Computed values

According to GGA-PBE, tetragonal SnP (-3% biaxial (001) strain at constant perpendicular cell length) has a density of states within about 0.2 eV of the Fermi level of 0.233 states/eV per atom, a mean Fermi velocity of 13.95 10⁵ m/s, an energy relative to the unstrained cell of 28.82 meV/atom and a mean in-plane stress, positive in tension of -7.371 GPa.

According to GGA-PBEsol, wurtzite AlN in P63mc has an elastic constant C33 of 355.6 GPa, an elastic constant C44 of 111.8 GPa, a Poisson's ratio (Hill average) of 0.253, a Vickers hardness (empirical estimate) of 18.09 GPa, a longitudinal speed of sound in a polycrystal of 10.55 km/s and a transverse speed of sound in a polycrystal of 6.069 km/s. As measured, it has a C33 of 395 GPa (hexagonal, single crystal, 298 K), a C44 of 118 GPa, a Poisson's ratio of 0.25 (hexagonal, ceramic), a Vickers hardness of 12 GPa (wurtzite, ceramic, 298 K), a longitudinal speed of sound of 10.8 km/s and a transverse speed of sound of 6280 m/s (ceramic).

At the GGA-PBE level, Li2Br3 in R-3c shows a density of states within about 0.2 eV of the Fermi level of 1.173 states/eV per atom.

According to r²SCAN, the platinum nickel silicide PtNi₃Si₄ in Pm (sheared by +3.38% between the [100] and [010] axes) has a density of states within about 0.2 eV of the Fermi level of 0.286 states/eV per atom.

At the GGA-PBE level, the indium gallium antimonide InGa₂Sb₃ in Imm2 (remark: doubtful) shows an elastic Debye temperature of 220.3 K.

At the GGA-PBEsol level, GeBiInTe₄ in I4̄m2 (pressurized to 4 GPa) shows a volume of 30 Å³ per atom.

At the GGA-PBE level, the vanadium tungsten oxide VWO₅ in I4mm shows a density of states within about 0.2 eV of the Fermi level of 0.310 states/eV per atom.

According to PET-MAD-S 1.6 (machine-learned potential), ordered Cd₀.₅Hg₀.₅S in Cm (+0.5% [100] uniaxial strain) has a volume of 26 Å³ per atom.